DFT results

At the MACE-MPA-0 (machine-learned potential) level, rhombohedral Cu$_{3}$Rh$_{2}$Mo$_{3}$ in R32, no. 155 shows a G$_{H}$ of 71.48 GPa, a modulus of elasticity (Hill average) of 193.7 GPa, a C$_{11}$ of 310.3 GPa, a C$_{12}$ of 170.9 GPa, a C$_{13}$ of 181.7 GPa and a C$_{33}$ of 311.8 GPa.

At the PET-OMat-S (machine-learned potential) level, orthorhombic AlPt$_{2}$Sc$_{2}$ in Immm, no. 71 (with the lattice vectors of Sc$_{2}$Co$_{2}$Al) shows a G$_{H}$ of 62.74 GPa, a modulus of elasticity (Hill average) of 173.2 GPa, a ν$_{H}$ of 0.380, a longitudinal wave speed c$_{L}$ in a polycrystal of 5.550 km s⁻¹, a polycrystalline transverse sound velocity of 2.439 km s⁻¹ and a Debye characteristic temperature from elastic data of 325.6 K.

At the PET-MAD-S 1.6 (machine-learned potential) level, CaAgBi2 in P4/nmm shows a G$_{H}$ of 16.69 GPa, a modulus of elasticity (Hill average) of 44.54 GPa, a C$_{11}$ of 73.85 GPa, a C$_{12}$ of 42.37 GPa, a C$_{13}$ of 34.53 GPa and a C$_{33}$ of 48.06 GPa.

According to PET-OMat-S (machine-learned potential), MnRuSi2 in P21 has a G$_{H}$ of 99.85 GPa, a modulus of elasticity (Hill average) of 249.6 GPa, a ν$_{H}$ of 0.250, a longitudinal wave speed c$_{L}$ in a polycrystal of 6.525 km s⁻¹, a polycrystalline transverse sound velocity of 3.767 km s⁻¹ and a Debye characteristic temperature from elastic data of 536.2 K.

According to DFT (PBEsol), cubic AlKFr$_{2}$Cl$_{6}$ in Fm$\bar{3}$m, no. 225 has a G$_{H}$ of 10.50 GPa, a modulus of elasticity (Hill average) of 27.01 GPa, a C$_{11}$ of 43.93 GPa, a C$_{12}$ of 9.66 GPa and a C$_{44}$ of 7.48 GPa.

According to PET-OMat-S (machine-learned potential), orthorhombic FeMn in Cmmm, no. 65 has a G$_{H}$ of 89.34 GPa, a modulus of elasticity (Hill average) of 226.1 GPa, a ν$_{H}$ of 0.266, a longitudinal wave speed c$_{L}$ in a polycrystal of 5.830 km s⁻¹, a polycrystalline transverse sound velocity of 3.294 km s⁻¹ and a Debye characteristic temperature from elastic data of 487.9 K.

At the MACE-MPA-0 (machine-learned potential) level, monoclinic AuPd$_{3}$Hf$_{4}$ in Pm, no. 6 shows a G$_{H}$ of 33.26 GPa, a modulus of elasticity (Hill average) of 92.34 GPa, a ν$_{H}$ of 0.388, a longitudinal wave speed c$_{L}$ in a polycrystal of 3.677 km s⁻¹, a polycrystalline transverse sound velocity of 1.574 km s⁻¹ and a Debye characteristic temperature from elastic data of 198.4 K.

At the SevenNet-0 (machine-learned potential) level, monoclinic Pd$_{2}$Mn in C2/m, no. 12 shows a G$_{H}$ of 32.35 GPa, a modulus of elasticity (Hill average) of 88.19 GPa, a ν$_{H}$ of 0.363, a longitudinal wave speed c$_{L}$ in a polycrystal of 3.934 km s⁻¹, a polycrystalline transverse sound velocity of 1.825 km s⁻¹ and a Debye characteristic temperature from elastic data of 246.7 K.

According to SevenNet-0 (machine-learned potential), LaCdPO in R-3m has a G$_{H}$ of 29.69 GPa, a modulus of elasticity (Hill average) of 78.62 GPa, a C$_{11}$ of 120.1 GPa, a C$_{12}$ of 57.27 GPa, a C$_{13}$ of 55.53 GPa and a C$_{33}$ of 97.53 GPa.

According to MACE-MPA-0 (machine-learned potential), tetragonal Cu$_{3}$Ti$_{4}$ in I4/mmm, no. 139 has a G$_{H}$ of 52.05 GPa, a modulus of elasticity (Hill average) of 138.3 GPa, a C$_{11}$ of 174.4 GPa, a C$_{12}$ of 110.1 GPa, a C$_{13}$ of 120.8 GPa and a C$_{33}$ of 161.3 GPa.

At the PET-OMat-S+D3(BJ) (machine-learned potential) level, monoclinic LaAg$_{2}$SbTe$_{3}$S in Pm, no. 6 shows a G$_{H}$ of 14.96 GPa, a modulus of elasticity (Hill average) of 40.64 GPa, a ν$_{H}$ of 0.358, a longitudinal wave speed c$_{L}$ in a polycrystal of 3.146 km s⁻¹, a polycrystalline transverse sound velocity of 1.477 km s⁻¹ and a Debye characteristic temperature from elastic data of 165.0 K.

According to DFT (PBEsol), tetragonal AlLaBaO$_{4}$ in I4mm, no. 107 has a G$_{H}$ of 71.58 GPa, a modulus of elasticity (Hill average) of 184.8 GPa, a C$_{11}$ of 235.8 GPa, a C$_{12}$ of 101.8 GPa and a C$_{13}$ of 104.2 GPa.

According to PET-MAD-S 1.6 (machine-learned potential), trigonal MgTi$_{3}$Zr$_{3}$Hf in P3m1, no. 156 has a G$_{H}$ of 24.06 GPa, a modulus of elasticity (Hill average) of 65.69 GPa, a C$_{11}$ of 113.7 GPa, a C$_{12}$ of 76.25 GPa, a C$_{13}$ of 51.41 GPa and a C$_{33}$ of 144.6 GPa.

At the SevenNet-l3i5 (machine-learned potential) level, hexagonal SnInCu$_{6}$ in P$\bar{6}$m2, no. 187 shows a G$_{H}$ of 21.55 GPa, a modulus of elasticity (Hill average) of 60.69 GPa, a C$_{11}$ of 125.8 GPa, a C$_{12}$ of 97.44 GPa, a C$_{13}$ of 97.50 GPa and a C$_{33}$ of 163.2 GPa.

At the rev-vdW-DF2 level, rhombohedral PdNa$_{2}$I$_{6}$ in R$\bar{3}$, no. 148 shows a G$_{H}$ of 7.12 GPa, a modulus of elasticity (Hill average) of 18.55 GPa, a C$_{11}$ of 27.73 GPa, a C$_{12}$ of 11.32 GPa and a C$_{13}$ of 11.15 GPa.

According to rev-vdW-DF2, cubic CdBa$_{2}$SeO$_{6}$ in Fm$\bar{3}$m, no. 225 has a G$_{H}$ of 64.47 GPa, a modulus of elasticity (Hill average) of 164.4 GPa, a C$_{11}$ of 207.3 GPa, a C$_{12}$ of 78.96 GPa, a C$_{44}$ of 64.67 GPa and a ν$_{H}$ of 0.275.

At the MACE-MPA-0 (machine-learned potential) level, cubic CrPbF$_{6}$ in Fm$\bar{3}$m, no. 225 shows a G$_{H}$ of 20.78 GPa, a modulus of elasticity (Hill average) of 51.29 GPa, a C$_{11}$ of 98.58 GPa, a C$_{12}$ of -1.09 GPa, a C$_{44}$ of 10.50 GPa and a ν$_{H}$ of 0.234.

According to MACE-MPA-0 (machine-learned potential), monoclinic GaIn$_{5}$N$_{3}$As$_{3}$ in Cm, no. 8 has a G$_{H}$ of 23.51 GPa, a modulus of elasticity (Hill average) of 63.80 GPa, a ν$_{H}$ of 0.357, an empirically predicted hardness H$_{V}$ of 3.549 GPa, a longitudinal wave speed c$_{L}$ in a polycrystal of 4.203 km s⁻¹ and a polycrystalline transverse sound velocity of 1.981 km s⁻¹.

At the SevenNet-0 (machine-learned potential) level, trigonal CTi$_{2}$ in P$\bar{3}$m1, no. 164 (with the lattice vectors of CV$_{2}$) shows a G$_{H}$ of 112.4 GPa, a modulus of elasticity (Hill average) of 305.3 GPa, a C$_{11}$ of 617.7 GPa, a C$_{12}$ of 276.1 GPa, a C$_{13}$ of 254.3 GPa and a C$_{33}$ of 459.6 GPa.

At the WC level, CaLiSeF in P4/nmm shows a G$_{H}$ of 32.88 GPa, a modulus of elasticity (Hill average) of 82.12 GPa, a C$_{11}$ of 114.3 GPa, a C$_{12}$ of 21.28 GPa and a C$_{13}$ of 33.88 GPa.

According to DFT (PBEsol), orthorhombic KH$_{2}$OCl in Pmma, no. 51 has a G$_{H}$ of 6.35 GPa, a modulus of elasticity (Hill average) of 17.03 GPa, a ν$_{H}$ of 0.341, a longitudinal wave speed c$_{L}$ in a polycrystal of 3.934 km s⁻¹ and a polycrystalline transverse sound velocity of 1.932 km s⁻¹.

At the PET-OMat-S (machine-learned potential) level, tetragonal Ni$_{2}$ScB$_{2}$C in I4/mmm, no. 139 shows a G$_{H}$ of 71.24 GPa, a modulus of elasticity (Hill average) of 190.1 GPa, a C$_{11}$ of 272.0 GPa, a C$_{12}$ of 156.7 GPa, a C$_{13}$ of 131.1 GPa and a C$_{33}$ of 339.7 GPa.

According to MACE-MPA-0 (machine-learned potential), orthorhombic NiCo$_{3}$Rh in Imm2, no. 44 has a G$_{H}$ of 111.0 GPa, a modulus of elasticity (Hill average) of 284.2 GPa, a highest phonon frequency at q = 0 for the cell used in the calculation of 236.7 cm^-1, a ν$_{H}$ of 0.281, a longitudinal wave speed c$_{L}$ in a polycrystal of 6.183 km s⁻¹ and a polycrystalline transverse sound velocity of 3.415 km s⁻¹.

According to r2SCAN meta-GGA, tetragonal Lu$_{3}$O$_{4}$I in P4/mmm, no. 123 (with the lattice vectors of Lu$_{3}$O$_{4}$At) has a G$_{H}$ of 29.16 GPa, a modulus of elasticity (Hill average) of 74.18 GPa, a C$_{11}$ of 194.5 GPa, a C$_{12}$ of 63.32 GPa and a C$_{13}$ of 4.85 GPa.